* orthorhombic RuC2 (Pmmn, No. 59): PET-OMAD-S (machine-learned potential) Θ_D (elastic) 696.9 K
* tetragonal ordered CdS0.5Se0.5 (P-4m2, No. 115): r2SCAN+rVV10 Θ_D (elastic) 191.9 K
* monoclinic Ga5BP6 (Cm, No. 8): GFN1-xTB (tight binding) Θ_D (elastic) 411.3 K
* tetragonal ZrGeO4 (P4/nbm, No. 125): PBEsol (remark: doubtful) Θ_D (elastic) 513.2 K
* orthorhombic MgCoF4 (Cmmm, No. 65): PBEsol Θ_D (elastic) 491.8 K
* tetragonal LuBi2O4Cl (P4/mmm, No. 123): r2SCAN Θ_D (elastic) 293.4 K
* tetragonal TaIrCo2 (P4/mmm, No. 123): PBEsol Θ_D (elastic) 456.9 K
* rock-salt ZrB (Fm-3m): PBE Θ_D (elastic) 515.2 K
* tetragonal ordered Ga0.5Al0.5P0.25Sb0.75 (P-4m2, No. 115): PBEsol Θ_D (elastic) 294.6 K, directional harmonic mean hole mass ⟨1/m_h*⟩⁻¹ 0.131 m_0
* trigonal BeCd3S2Se2 (P3m1, No. 156): PBEsol Θ_D (elastic) 222.2 K
* B1 GaN: GFN1-xTB (tight binding) Θ_D (elastic) 477.4 K; vs measured: GaN (P63mc): Debye temperature 600 K (298 K)
* Co3Fe (Pm-3m): PBEsol Θ_D (elastic) 495.8 K
* bcc Fe: PBE Θ_D (elastic) 476.8 K; vs measured: Debye temperature 467 K (α, bulk)
* tetragonal ordered Ge0.75Si0.25 (P-4m2, No. 115): PBEsol Θ_D (elastic) 398.0 K
* trigonal InGaAlN3 (P3m1, No. 156): PBE Θ_D (elastic) 545.7 K